Computed values

Mn2OsSi in Pmmm | DFT-PBEsol (remark: doubtful) | Poisson's ratio (Hill average): 0.266 | longitudinal speed of sound in a polycrystal: 6.300 km/s | transverse speed of sound in a polycrystal: 3.558 km/s | elastic Debye temperature: 515.5 K